Computed values

| Compound | Space group | Case | Theory | Remark | Result |
|---|---|---|---|---|---|
| monoclinic Zr4TiC5 | C2/m | Sc_Zr (site 1 of 2), substituted fraction x = 1/12 | r²SCAN+SOC | - | DOS near EF (about ±0.4 eV) 0.167 states/eV per atom |
| hexagonal TiMo2GaC2 | P63/mmc | Cd_Ga, substituted fraction x = 1/8 | SG4 | - | DOS near EF (about ±0.4 eV) 0.428 states/eV per atom |
| Pt2Pd9Ag | P4/mmm | neutral Pt vacancy, 24-atom cell | DFT-HSE06 | - | DOS near EF (about ±0.4 eV) 1.061 states/eV per atom |
| trigonal Ti2W5C3N4 | P3m1 | O_N (site 3 of 4), doped with 8.33% oxygen | v2-sregTM | - | DOS near EF (about ±0.4 eV) 0.365 states/eV per atom |
| monoclinic Fe2Pt5Ni5 | C2/m | neutral V_Ni (next to 4 Ni and 8 Pt), supercell of 36 atoms | SOGGA | - | DOS near EF (about ±0.4 eV) 1.206 states/eV per atom; spin polarization ratio near the Fermi energy -34.63 %; total magnetic moment per cell 32.44 Bohr magnetons; maximum site-projected spin moment 3.029 Bohr magnetons |
| trigonal Ti5NbC2N4 | P3m1 | neutral V_C (site 2 of 2), supercell of 48 atoms | DFT-PBEsol | - | DOS near EF (about ±0.4 eV) 0.358 states/eV per atom |
| hexagonal Zr5Ir3 | P63/mcm | Ni_Ir, substituted fraction x = 1/12 | BEEF-vdW | - | DOS near EF (about ±0.4 eV) 0.931 states/eV per atom |
| hexagonal Mo2Ga2C | P63/mmc | Ge_Ga, substituted fraction x = 1/16 | DFT-PBEsol | - | DOS near EF (about ±0.4 eV) 0.412 states/eV per atom |
| trigonal SnPt3Se8 | P-3m1 | neutral V_Se (site 1 of 4), supercell of 36 atoms | HSE12 | - | DOS near EF (about ±0.4 eV) 0.159 states/eV per atom |
| TiMo3S2Te6 | P3m1 | neutral S vacancy (site 1 of 2), 36-atom cell | rVV10 | - | DOS near EF (about ±0.4 eV) 0.495 states/eV per atom |
| cubic TiMnRuAl | F-43m | Mo_Mn, substituted fraction x = 1/8 | DFT-r2SCAN | - | DOS near EF (about ±0.4 eV) 0.652 states/eV per atom; spin polarization ratio near the Fermi energy -28.36 %; maximum site-projected spin moment 3.628 Bohr magnetons |
| tetragonal LaNiSiN | P4/nmm | - | AM05+U | - | DOS near EF (about ±0.4 eV) 0.435 states/eV per atom |
| Ca2Au2PSb | P3m1 | neutral P vacancy, 24-atom cell | r²SCAN+SOC | doubtful | DOS near EF (about ±0.4 eV) 0.162 states/eV per atom |
| monoclinic Sc2Zr2SeS5 | Pm | - | DFT-PBEsol | - | DOS near EF (about ±0.4 eV) 0.286 states/eV per atom; Hill-averaged shear modulus GH 37.99 GPa; polycrystalline Young's modulus (Hill) 89.54 GPa; highest zone-center phonon frequency of the computed cell 351.1 cm⁻¹; ΔH_mix relative to ScZrSe3 (P-6c2) and ScZrS3 (P-6c2) 2.066 meV/atom; VRH Poisson's ratio 0.178 |
| rhombohedral MoV4SSe9 | R3m | - | r²SCAN+D3(BJ) | - | DOS near EF (about ±0.4 eV) 0.207 states/eV per atom; spin polarization ratio near the Fermi energy 7.93 %; maximum site-projected spin moment 1.188 Bohr magnetons |
| LaY2Ir7Cu2 | C2/m | Sc substituting for Y, 1 in 6 | DFT-HSE06 | - | DOS near EF (about ±0.4 eV) 0.512 states/eV per atom |
| trigonal HfPt3Se5Te3 | P3m1 | - | r²SCAN+rVV10 | - | DOS near EF (about ±0.4 eV) 0.280 states/eV per atom |
| trigonal Sr3Fe2CoO9 | P-3m1 | La_Sr (site 1 of 2), substituted fraction x = 1/9 | r²SCAN+rVV10 | - | DOS near EF (about ±0.4 eV) 0.220 states/eV per atom; spin polarization ratio near the Fermi energy -24.67 %; total magnetic moment per cell 28.67 Bohr magnetons; maximum site-projected spin moment 3.115 Bohr magnetons |
| tetragonal YB2C2 | I4/mcm | Sr_Y, substituted fraction x = 1/8 | DFT-r2SCAN | - | DOS near EF (about ±0.4 eV) 0.158 states/eV per atom |
| trigonal GeSi3C3Sn | P3m1 | neutral V_C (site 2 of 6), supercell of 48 atoms | r²SCAN+SOC | - | DOS near EF (about ±0.4 eV) 0.117 states/eV per atom |
| tetragonal CaMn4Al8 | I4/mmm | Ni_Mn, doped with 12.5% nickel | HISS | - | DOS near EF (about ±0.4 eV) 0.304 states/eV per atom; spin polarization ratio near the Fermi energy -34.14 %; total magnetic moment per cell 26.09 Bohr magnetons; maximum site-projected spin moment 4.073 Bohr magnetons |
| monoclinic W7MoN8 | P2 | neutral Mo_W (site 3 of 4), supercell of 32 atoms | r²SCAN+SOC | - | DOS near EF (about ±0.4 eV) 0.514 states/eV per atom |
| tetragonal Pd2Ni | I4/mmm | - | r²SCAN+rVV10 | - | DOS near EF (about ±0.4 eV) 0.969 states/eV per atom; spin polarization ratio near the Fermi energy -65.76 %; maximum site-projected spin moment 1.080 Bohr magnetons |
| hexagonal Ni2Ge | P63/mmc | - | DFT-HSE06 | - | DOS near EF (about ±0.4 eV) 0.388 states/eV per atom |